La2Y5Hf6N15 (space group Cm); r2SCAN; average volume per atom: 13.8 Å³ per atom
Ni5Zn2SiB2 (space group P4/mbm); r2SCAN; average volume per atom: 10.2 Å³ per atom
TlAgCd2As2Se6 (space group I-42m); r²SCAN+rVV10; average volume per atom: 27.1 Å³ per atom
Sm2ZnNiO6 (space group P2_1/c); r2SCAN; average volume per atom: 11.1 Å³ per atom